Relaxed structures from a DFT study of these cases, among others:
- a bilayer of GaSe-type Ga2SSe (S-Ga-Ga-Se from the bottom) on GaSe in AbbA BccB stacking; sites lettered from the bottom, anions in capitals, strained to a common lattice
- a bilayer of GaSe-type Ga2SSe (S-Ga-Ga-Se from the bottom) on GaSe in AbbA CaaC stacking; sites lettered from the bottom, anions in capitals, strained to a common lattice
- a bilayer of GaSe-type Ga2SSe (S-Ga-Ga-Se from the bottom) on GaSe midway between AbbA BccB and AbbA CaaC stacking; sites lettered from the bottom, anions in capitals, strained to a common lattice
- a bilayer of GaSe-type Ga2SSe (S-Ga-Ga-Se from the bottom) on GaSe in AbbA AbbA stacking; sites lettered from the bottom, anions in capitals, strained to a common lattice
- a bilayer of GaSe-type Ga2SSe (S-Ga-Ga-Se from the bottom) on GaSe sliding from AbbA BccB to AbbA CaaC stacking; sites lettered from the bottom, anions in capitals, strained to a common lattice
- a bilayer of GaSe-type Ga2SSe (S-Ga-Ga-Se from the bottom) on GaSe with its upper layer shifted 1/6 of the cell's long diagonal from AbbA AbbA stacking; sites lettered from the bottom, anions in capitals, strained to a common lattice
- a bilayer of GaSe-type Ga2SSe (S-Ga-Ga-Se from the bottom) on GaSe with its upper layer shifted 5/12 of the cell's long diagonal from AbbA AbbA stacking; sites lettered from the bottom, anions in capitals, strained to a common lattice
- a bilayer of GaSe-type Ga2SSe (S-Ga-Ga-Se from the bottom) on GaSe with its upper layer shifted 7/12 of the cell's long diagonal from AbbA AbbA stacking; sites lettered from the bottom, anions in capitals, strained to a common lattice

They can include metastable forms, forms that only their symmetry keeps from distorting, and reference structures, such as a clean host or a free molecule. Many lattices were held, and may come from another functional.

A free-standing sheet (2 Ga, 1 S and 1 Se atoms), relaxed in r2SCAN+rVV10:
4
Lattice="3.2098 -1.8532 0 3.2098 1.8532 0 0 0 19" pbc="T T F"
S 0 0 7.183
Ga 2.14 0 8.199
Ga 2.14 0 10.635
Se 0 0 11.817

A free-standing sheet (4 Ga, 1 S and 3 Se atoms), relaxed in r2SCAN+rVV10:
8
Lattice="3.2098 -1.8532 0 3.2098 1.8532 0 0 0 27" pbc="T T F"
Se 0 0 6.833
Ga 2.14 0 8.015
Ga 2.14 0 10.446
Se 0 0 11.63
S 0 0 15.533
Ga 2.14 0 16.549
Ga 2.14 0 18.985
Se 0 0 20.167

A free-standing sheet (4 Ga, 1 S and 3 Se atoms), relaxed in r2SCAN+rVV10 with the layers' lateral shift held:
8
Lattice="3.2098 -1.8532 0 3.2098 1.8532 0 0 0 27" pbc="T T F"
Se 0.012 0 6.975
Ga 2.152 0 8.158
Ga 2.13 0 10.589
Se 6.406 0 11.773
S 1.083 0 15.39
Ga 3.218 0 16.406
Ga 3.199 0 18.842
Se 1.059 0 20.024

A free-standing sheet (4 Ga, 1 S and 3 Se atoms), relaxed in r2SCAN+rVV10:
8
Lattice="3.2098 -1.8532 0 3.2098 1.8532 0 0 0 27" pbc="T T F"
Se 0 0 7.173
Ga 2.14 0 8.356
Ga 2.14 0 10.786
Se 0 0 11.969
S 2.14 0 15.194
Ga 4.28 0 16.209
Ga 4.28 0 18.645
Se 2.14 0 19.827

A free-standing sheet (4 Ga, 1 S and 3 Se atoms), relaxed in r2SCAN+rVV10 with the layers' lateral shift held:
8
Lattice="3.2098 -1.8532 0 3.2098 1.8532 0 0 0 27" pbc="T T F"
Se 6.413 0 7.139
Ga 2.133 0 8.322
Ga 2.147 0 10.752
Se 0.007 0 11.935
S 2.669 0 15.228
Ga 4.813 0 16.243
Ga 4.819 0 18.679
Se 2.679 0 19.861

A free-standing sheet (4 Ga, 1 S and 3 Se atoms), relaxed in r2SCAN+rVV10 with the layers' lateral shift held:
8
Lattice="3.2098 -1.8532 0 3.2098 1.8532 0 0 0 27" pbc="T T F"
Se 6.418 0 7.108
Ga 2.138 0 8.291
Ga 2.143 0 10.721
Se 0.001 0 11.904
S 3.211 0 15.259
Ga 5.353 0 16.274
Ga 5.348 0 18.71
Se 3.208 0 19.892

A free-standing sheet (4 Ga, 1 S and 3 Se atoms), relaxed in r2SCAN+rVV10 with the layers' lateral shift held:
8
Lattice="3.2098 -1.8532 0 3.2098 1.8532 0 0 0 27" pbc="T T F"
Se 0.003 0 7.134
Ga 2.143 0 8.317
Ga 2.138 0 10.747
Se 6.415 0 11.93
S 3.751 0 15.233
Ga 5.891 0 16.248
Ga 5.878 0 18.683
Se 3.739 0 19.865

A free-standing sheet (4 Ga, 1 S and 3 Se atoms), relaxed in r2SCAN+rVV10:
8
Lattice="3.2098 -1.8532 0 3.2098 1.8532 0 0 0 27" pbc="T T F"
Se 0 0 7.165
Ga 2.14 0 8.348
Ga 2.14 0 10.779
Se 0 0 11.96
S 4.28 0 15.202
Ga 0 0 16.217
Ga 0 0 18.652
Se 4.28 0 19.835

A free-standing sheet (4 Ga, 1 S and 3 Se atoms), relaxed in r2SCAN+rVV10 with the layers' lateral shift held:
8
Lattice="3.2098 -1.8532 0 3.2098 1.8532 0 0 0 27" pbc="T T F"
Se 6.409 0 6.972
Ga 2.129 0 8.155
Ga 2.148 0 10.585
Se 0.013 0 11.769
S 5.337 0 15.394
Ga 1.06 0 16.41
Ga 1.081 0 18.845
Se 5.361 0 20.027

A free-standing sheet (2 Ga and 2 Se atoms), relaxed in rev-vdW-DF2:
4
Lattice="3.2354 -1.8679 0 3.2354 1.8679 0 0 0 19" pbc="T T F"
Se 0 0 7.072
Ga 2.157 0 8.276
Ga 2.157 0 10.724
Se 0 0 11.928

A free-standing sheet (2 Ga, 1 S and 1 Se atoms), relaxed in rev-vdW-DF2:
4
Lattice="3.2354 -1.8679 0 3.2354 1.8679 0 0 0 19" pbc="T T F"
S 0 0 7.156
Ga 2.157 0 8.188
Ga 2.157 0 10.641
Se 0 0 11.844

A free-standing sheet (4 Ga, 1 S and 3 Se atoms), relaxed in rev-vdW-DF2:
8
Lattice="3.2354 -1.8679 0 3.2354 1.8679 0 0 0 27" pbc="T T F"
Se 0 0 6.821
Ga 2.157 0 8.025
Ga 2.157 0 10.473
Se 0 0 11.679
S 0 0 15.49
Ga 2.157 0 16.522
Ga 2.157 0 18.976
Se 0 0 20.179

A free-standing sheet (4 Ga, 1 S and 3 Se atoms), relaxed in rev-vdW-DF2 with the layers' lateral shift held:
8
Lattice="3.2354 -1.8679 0 3.2354 1.8679 0 0 0 27" pbc="T T F"
Se 0.013 0 6.956
Ga 2.169 0 8.159
Ga 2.147 0 10.608
Se 6.456 0 11.814
S 1.092 0 15.355
Ga 3.243 0 16.387
Ga 3.225 0 18.841
Se 1.068 0 20.044

A free-standing sheet (4 Ga, 1 S and 3 Se atoms), relaxed in rev-vdW-DF2:
8
Lattice="3.2354 -1.8679 0 3.2354 1.8679 0 0 0 27" pbc="T T F"
Se 0 0 7.152
Ga 2.157 0 8.355
Ga 2.157 0 10.804
Se 0 0 12.009
S 2.157 0 15.159
Ga 4.314 0 16.192
Ga 4.314 0 18.646
Se 2.157 0 19.848

A free-standing sheet (4 Ga, 1 S and 3 Se atoms), relaxed in rev-vdW-DF2 with the layers' lateral shift held:
8
Lattice="3.2354 -1.8679 0 3.2354 1.8679 0 0 0 27" pbc="T T F"
Se 6.464 0 7.12
Ga 2.15 0 8.324
Ga 2.164 0 10.772
Se 0.007 0 11.977
S 2.69 0 15.191
Ga 4.851 0 16.223
Ga 4.857 0 18.677
Se 2.7 0 19.88

A free-standing sheet (4 Ga, 1 S and 3 Se atoms), relaxed in rev-vdW-DF2 with the layers' lateral shift held:
8
Lattice="3.2354 -1.8679 0 3.2354 1.8679 0 0 0 27" pbc="T T F"
Se 6.468 0 7.086
Ga 2.154 0 8.289
Ga 2.161 0 10.738
Se 0.001 0 11.943
S 3.236 0 15.225
Ga 5.396 0 16.258
Ga 5.39 0 18.712
Se 3.234 0 19.914

A free-standing sheet (4 Ga, 1 S and 3 Se atoms), relaxed in rev-vdW-DF2 with the layers' lateral shift held:
8
Lattice="3.2354 -1.8679 0 3.2354 1.8679 0 0 0 27" pbc="T T F"
Se 0.003 0 7.111
Ga 2.16 0 8.314
Ga 2.156 0 10.763
Se 6.465 0 11.967
S 3.781 0 15.201
Ga 5.938 0 16.233
Ga 5.925 0 18.687
Se 3.768 0 19.889

A free-standing sheet (4 Ga, 1 S and 3 Se atoms), relaxed in rev-vdW-DF2:
8
Lattice="3.2354 -1.8679 0 3.2354 1.8679 0 0 0 27" pbc="T T F"
Se 0 0 7.14
Ga 2.157 0 8.344
Ga 2.157 0 10.792
Se 0 0 11.995
S 4.314 0 15.171
Ga 0 0 16.204
Ga 0 0 18.658
Se 4.314 0 19.86

A free-standing sheet (4 Ga, 1 S and 3 Se atoms), relaxed in rev-vdW-DF2 with the layers' lateral shift held:
8
Lattice="3.2354 -1.8679 0 3.2354 1.8679 0 0 0 27" pbc="T T F"
Se 6.46 0 6.954
Ga 2.146 0 8.157
Ga 2.165 0 10.606
Se 0.013 0 11.812
S 5.378 0 15.357
Ga 1.069 0 16.39
Ga 1.09 0 18.843
Se 5.404 0 20.046

A free-standing sheet (2 Ga and 2 Se atoms), relaxed in optB86b-vdW:
4
Lattice="3.2274 -1.8633 0 3.2274 1.8633 0 0 0 19" pbc="T T F"
Se 0 0 7.072
Ga 2.152 0 8.278
Ga 2.152 0 10.722
Se 0 0 11.928

A free-standing sheet (2 Ga, 1 S and 1 Se atoms), relaxed in optB86b-vdW:
4
Lattice="3.2274 -1.8633 0 3.2274 1.8633 0 0 0 19" pbc="T T F"
S 0 0 7.156
Ga 2.152 0 8.19
Ga 2.152 0 10.639
Se 0 0 11.844

A free-standing sheet (4 Ga, 1 S and 3 Se atoms), relaxed in optB86b-vdW:
8
Lattice="3.2274 -1.8633 0 3.2274 1.8633 0 0 0 27" pbc="T T F"
Se 0 0 6.827
Ga 2.152 0 8.034
Ga 2.152 0 10.478
Se 0 0 11.686
S 0 0 15.483
Ga 2.152 0 16.518
Ga 2.152 0 18.967
Se 0 0 20.172

A free-standing sheet (4 Ga, 1 S and 3 Se atoms), relaxed in optB86b-vdW with the layers' lateral shift held:
8
Lattice="3.2274 -1.8633 0 3.2274 1.8633 0 0 0 27" pbc="T T F"
Se 0.013 0 6.961
Ga 2.165 0 8.167
Ga 2.141 0 10.611
Se 6.439 0 11.82
S 1.09 0 15.349
Ga 3.236 0 16.384
Ga 3.216 0 18.833
Se 1.064 0 20.039

A free-standing sheet (4 Ga, 1 S and 3 Se atoms), relaxed in optB86b-vdW:
8
Lattice="3.2274 -1.8633 0 3.2274 1.8633 0 0 0 27" pbc="T T F"
Se 0 0 7.151
Ga 2.152 0 8.357
Ga 2.152 0 10.802
Se 0 0 12.009
S 2.152 0 15.159
Ga 4.303 0 16.194
Ga 4.303 0 18.644
Se 2.152 0 19.849

A free-standing sheet (4 Ga, 1 S and 3 Se atoms), relaxed in optB86b-vdW with the layers' lateral shift held:
8
Lattice="3.2274 -1.8633 0 3.2274 1.8633 0 0 0 27" pbc="T T F"
Se 6.448 0 7.12
Ga 2.144 0 8.326
Ga 2.159 0 10.77
Se 0.008 0 11.977
S 2.683 0 15.191
Ga 4.839 0 16.225
Ga 4.845 0 18.675
Se 2.694 0 19.88

A free-standing sheet (4 Ga, 1 S and 3 Se atoms), relaxed in optB86b-vdW with the layers' lateral shift held:
8
Lattice="3.2274 -1.8633 0 3.2274 1.8633 0 0 0 27" pbc="T T F"
Se 6.453 0 7.087
Ga 2.149 0 8.293
Ga 2.155 0 10.737
Se 0.001 0 11.944
S 3.228 0 15.223
Ga 5.382 0 16.258
Ga 5.377 0 18.708
Se 3.226 0 19.913

A free-standing sheet (4 Ga, 1 S and 3 Se atoms), relaxed in optB86b-vdW with the layers' lateral shift held:
8
Lattice="3.2274 -1.8633 0 3.2274 1.8633 0 0 0 27" pbc="T T F"
Se 0.004 0 7.112
Ga 2.155 0 8.318
Ga 2.15 0 10.762
Se 6.449 0 11.969
S 3.772 0 15.199
Ga 5.923 0 16.233
Ga 5.91 0 18.683
Se 3.759 0 19.888

A free-standing sheet (4 Ga, 1 S and 3 Se atoms), relaxed in optB86b-vdW:
8
Lattice="3.2274 -1.8633 0 3.2274 1.8633 0 0 0 27" pbc="T T F"
Se 0 0 7.14
Ga 2.152 0 8.346
Ga 2.152 0 10.79
Se 0 0 11.996
S 4.303 0 15.171
Ga 0 0 16.206
Ga 0 0 18.655
Se 4.303 0 19.861

A free-standing sheet (4 Ga, 1 S and 3 Se atoms), relaxed in optB86b-vdW with the layers' lateral shift held:
8
Lattice="3.2274 -1.8633 0 3.2274 1.8633 0 0 0 27" pbc="T T F"
Se 6.442 0 6.961
Ga 2.14 0 8.167
Ga 2.161 0 10.611
Se 0.015 0 11.819
S 5.364 0 15.349
Ga 1.064 0 16.384
Ga 1.089 0 18.833
Se 5.393 0 20.039

A free-standing sheet (2 Ga, 1 S and 1 Se atoms), relaxed in LDA:
4
Lattice="3.1713 -1.8309 0 3.1713 1.8309 0 0 0 19" pbc="T T F"
S 0 0 7.193
Ga 2.114 0 8.213
Ga 2.114 0 10.62
Se 0 0 11.808

A free-standing sheet (4 Ga, 1 S and 3 Se atoms), relaxed in LDA:
8
Lattice="3.1713 -1.8309 0 3.1713 1.8309 0 0 0 27" pbc="T T F"
Se 0 0 6.912
Ga 2.114 0 8.1
Ga 2.114 0 10.502
Se 0 0 11.693
S 0 0 15.471
Ga 2.114 0 16.493
Ga 2.114 0 18.9
Se 0 0 20.087

A free-standing sheet (4 Ga, 1 S and 3 Se atoms), relaxed in LDA with the layers' lateral shift held:
8
Lattice="3.1713 -1.8309 0 3.1713 1.8309 0 0 0 27" pbc="T T F"
Se 0.009 0 7.055
Ga 2.123 0 8.243
Ga 2.107 0 10.645
Se 6.333 0 11.835
S 1.066 0 15.328
Ga 3.177 0 16.35
Ga 3.164 0 18.757
Se 1.049 0 19.944

A free-standing sheet (4 Ga, 1 S and 3 Se atoms), relaxed in LDA:
8
Lattice="3.1713 -1.8309 0 3.1713 1.8309 0 0 0 27" pbc="T T F"
Se 0 0 7.286
Ga 2.114 0 8.474
Ga 2.114 0 10.876
Se 0 0 12.066
S 2.114 0 15.096
Ga 4.228 0 16.119
Ga 4.228 0 18.527
Se 2.114 0 19.714

A free-standing sheet (4 Ga, 1 S and 3 Se atoms), relaxed in LDA with the layers' lateral shift held:
8
Lattice="3.1713 -1.8309 0 3.1713 1.8309 0 0 0 27" pbc="T T F"
Se 6.335 0 7.245
Ga 2.107 0 8.433
Ga 2.121 0 10.835
Se 0.007 0 12.025
S 2.638 0 15.137
Ga 4.755 0 16.16
Ga 4.76 0 18.568
Se 2.646 0 19.755

A free-standing sheet (4 Ga, 1 S and 3 Se atoms), relaxed in LDA with the layers' lateral shift held:
8
Lattice="3.1713 -1.8309 0 3.1713 1.8309 0 0 0 27" pbc="T T F"
Se 6.34 0 7.209
Ga 2.111 0 8.397
Ga 2.118 0 10.8
Se 0.002 0 11.99
S 3.173 0 15.173
Ga 5.289 0 16.195
Ga 5.283 0 18.603
Se 3.169 0 19.79

A free-standing sheet (4 Ga, 1 S and 3 Se atoms), relaxed in LDA with the layers' lateral shift held:
8
Lattice="3.1713 -1.8309 0 3.1713 1.8309 0 0 0 27" pbc="T T F"
Se 0.003 0 7.235
Ga 2.117 0 8.423
Ga 2.113 0 10.826
Se 6.338 0 12.015
S 3.706 0 15.147
Ga 5.82 0 16.17
Ga 5.807 0 18.577
Se 3.693 0 19.765

A free-standing sheet (4 Ga, 1 S and 3 Se atoms), relaxed in LDA:
8
Lattice="3.1713 -1.8309 0 3.1713 1.8309 0 0 0 27" pbc="T T F"
Se 0 0 7.273
Ga 2.114 0 8.462
Ga 2.114 0 10.864
Se 0 0 12.052
S 4.228 0 15.109
Ga 0 0 16.131
Ga 0 0 18.539
Se 4.228 0 19.727

A free-standing sheet (4 Ga, 1 S and 3 Se atoms), relaxed in LDA with the layers' lateral shift held:
8
Lattice="3.1713 -1.8309 0 3.1713 1.8309 0 0 0 27" pbc="T T F"
Se 6.335 0 7.054
Ga 2.107 0 8.242
Ga 2.12 0 10.644
Se 0.009 0 11.834
S 5.276 0 15.329
Ga 1.049 0 16.351
Ga 1.066 0 18.758
Se 5.294 0 19.946

A free-standing sheet (4 Ga, 1 S and 3 Se atoms), relaxed in r2SCAN+rVV10 with the layers' lateral shift held:
8
Lattice="3.2098 -1.8532 0 3.2098 1.8532 0 0 0 27" pbc="T T F"
Se 3.208 1.84 7.058
Ga 2.138 -0.013 8.241
Ga 2.142 0.011 10.671
Se 3.211 -1.838 11.854
S 3.21 0.45 15.309
Ga 5.351 0.454 16.324
Ga 5.348 0.474 18.76
Se 3.209 0.475 19.942
